Calculated properties

Compound  Symmetry  Case  Functional  Mean outward shift of the defect site's first shell of neighbours [Å]  Largest shift of a host atom [Å]
In3GaSe3S  P3m1  Se_S⁰, 32-site supercell  r2SCAN+D3(BJ)  0.034  0.037
cubic Sc2O3  Ia-3  neutral O vacancy, 40-atom cell  DFT (PBEsol)  0.039  0.068
Cu3Al  Pmmn  neutral Al vacancy, 32-atom cell  DFT (r2SCAN)  -0.026  0.049
Mg2TiGeO6  R3  Ti_Ge⁰, 40-site supercell  DFT (LDA)  0.039  0.062
Ge3Si  P3m1  neutral Ge vacancy (site 6 of 6), 32-atom cell  DFT (r2SCAN)  -0.145  0.168
Mg2AsBr  R3m  Vac_Br⁰, 28-site supercell  DFT (PBEsol)  -0.157  0.207
diamond cubic Si  Fd-3m  neutral Si vacancy, 54-atom cell  DFT (r2SCAN)  -0.083  0.083
MnFe3  P-6m2  neutral Fe vacancy (next to 12 Fe), 36-atom cell  DFT (LDA)  -0.008  0.028